Computed values

compound; space group; system; method; remark; result
cyclo[C(CH2CH3)CH2CH2CH2CHCH]* → cyclo[C(CH2CH3)CH2CH2CHCHCH]* + H* on Mo(321); -; -; optB88-vdW//rev-vdW-DF2; the same calculation in rev-vdW-DF2 missed its lab check; activation barrier from the adsorbed reactant 0.72 eV
layered hexagonal (held flat) AlN with La on 8.33% of the cation sites; -; clamped to the wurtzite phase's (0001) plane at +2% biaxial strain, one quasi-random Al44La4N48 cell; DFT (r2SCAN); not checked against measurements; "lattice constant a 3.248 Å; lattice constant c 4.583 Å"
hydrogenated amorphous silicon carbonitride (SiCN:H) with 39% H (modelled as Si36N22C28H54); -; reaction Si-N + CH3OH → Si-OCH3 + H-N of one molecule with one Si-N bond, at one 1.77 Å bond picked for a low transition state, with the attacked Si bonded to 2 N and 2 C, and the leaving N to 1 H and 2 Si at angles of 116° and 118° to the bond; r2SCAN on r2SCAN+rVV10 geometries; "not checked against measurements; the glass is a bond-switching model"; energy of the molecule beside the bond before it reacts (relative to the free gas and the empty glass) -0.26 eV
NH3* on Rh(211); -; slab cell with a surface area of 1.07 nm²; rev-vdW-DF2; at best metastable in rev-vdW-DF2; "mean adsorption energy per adsorbate (negative if bound) (8.4 per nm²) -0.63 eV; mean adsorption energy per adsorbate (negative if bound) (9.4 per nm²) -0.54 eV"
O vacancy near the interface of SiO2 on Si-strained Si0.75Ge0.25(001); -; at a depth of 3.0 Å in amorphous SiO2 from interface 2, 2-fold coordinated by Si; hybrid DFT (HSE06); "one site in one model; shallow levels aren't counted"; stable charge across the gap of Si0.75Ge0.25 0.00 e
wet-chemical Si-H bond oxidation by aqueous PAA (peracetic acid) in a Si(SiH3)(OH)2-H cluster representing silicon; -; reactants plus 3 explicit H2O, etchant conc. 1 M, multistep oxidative route; ωB97M-V/SMD//B3LYP-D4; this method missed its lab check; electronic energy of the product complex relative to the separated reactants -504.6 kJ/mol
Al(C2H5)2Cl/Al3Sc(111) with mixed Al/Sc termination; -; -; optB88-vdW//rev-vdW-DF2; the same calculation in rev-vdW-DF2 missed its lab check; "adsorption energy (negative if bound) -1.77 eV; formation energy (against Al(s), CH4(g), HCl(g) and H2(g)) -0.27 eV"
gaseous SnS2; -; name: tin disulfide; binary-encounter-Bethe (BEB) theory on Hartree-Fock orbitals with an ωB97M-V threshold; not checked against measurements; "total electron-impact ionization cross section at 70 eV 11.2 Å²; total electron-impact ionization cross section at 100 eV 10.3 Å²; total electron-impact ionization cross section at 200 eV 7.46 Å²; total electron-impact ionization cross section at 500 eV 4.08 Å²; total electron-impact ionization cross section at 1000 eV 2.40 Å²"
SiCl2OH adsorbed on the Si-terminated (112) surface of tetragonal WSi2; -; -; rev-vdW-DF2; some starts fell apart, so it may be short-lived; "shortest bond from adsorbate O to surface Si 1.83 Å; shortest bond from adsorbate Si to surface W 2.50 Å; shortest bond from adsorbate Si to surface Si 2.67 Å; O-H bond length within the adsorbate 0.98 Å; O-Si bond length within the adsorbate 1.83 Å; Si-Cl bond length within the adsorbate 2.10 Å"
a-HfO2 with an OH site density of 6.7 sites/nm²; -; "reaction HfCl4 → HfCl3* + Cl* at a full inhibitor layer of ethanethiol (bound by EtSH + OH* → C2H5S* + H2O; 3.3 per nm²), 10 Pa gas pressure, 1.19 nm² cell"; transition-state theory on HSE06-D3(BJ)//r2SCAN+rVV10; "not checked against measurements; from a constrained structure, not a true saddle; one patch of a glass that a learned potential made; the top may be a constrained point on the way into the layer; with estimated vibrations"; log10 of the rate constant of the reaction from the adsorbed state in s⁻¹ (250 °C) 1.9
MnP-type nickel monosilicide; #62; diffusion of Ni-site Ru via Ni vacancies, path: the lowest for long-range travel along one line; DFT-PBEsol; "a rival form or path lies close; not checked against measurements"; "migration volume (positive if pressure raises the barrier) 2.4 Å³; slope of the migration barrier with tensile biaxial strain in the (001) plane -18 meV/%; slope of the migration barrier with tensile strain under uniaxial stress along [100] 18 meV/%"
monoclinic (P21/c) Hf0.75Zr0.25O2 with La on 6.25% of the cation sites and compensating vacancies on 1.56% of the O sites; -; stress-free, one quasi-random Hf23Zr7La2O63 cell; DFT (LDA); -; "mean static permittivity (at fixed strain) 18.6; lowest principal static permittivity (at fixed strain) 15.4; middle principal static permittivity (at fixed strain) 19.4; highest principal static permittivity (at fixed strain) 20.9"
pair of neutral Nb and In atoms in vacuum; -; lowest electronic state found, relative to the separated-atom limit; scalar-relativistic LDA; not checked against measurements; interaction energy (2.4 Å apart) -2.045 eV
amorphous SiO2 with 4.1 OH per nm²; -; reaction OH* + iPrOH → OiPr* + H2O (iPrOH = isopropanol), 1.45 nm² cell; r2SCAN+rVV10; "one patch of a glass that a learned potential made; the slab has a lower form"; Bader charge of the reacting Si atom at the transition state 3.34 e
clean W(110); -; "bis(ethylbenzene)molybdenum adsorbed on a full inhibitor layer of 3-hexyne (bound by hexyne → C6H9* + ½ H2; 3.4 per nm²), in-plane cell area 1.48 nm²"; transition-state theory on optB88-vdW//r2SCAN+rVV10; "not checked against measurements; a structure isn't fully relaxed; with estimated vibrations"; "Arrhenius activation energy of molecular desorption (250 °C) 0.96 eV; log10 of the rate constant of molecular desorption in s⁻¹ (150 °C) 6.9; log10 of the rate constant of molecular desorption in s⁻¹ (250 °C) 9.2; log10 of the rate constant of molecular desorption in s⁻¹ (350 °C) 10.6"
MoSi2 (molybdenum disilicide); #139; Ti diffusion via vacancies, substituting for Mo, as a complex with a vacant Mo site; DFT (r2SCAN); "this method missed its lab check; may not be converged with the cell's size; a structure wasn't relaxed in its final electronic state; an upper bound"; activation energy of diffusion at a fixed vacancy concentration 6.15 eV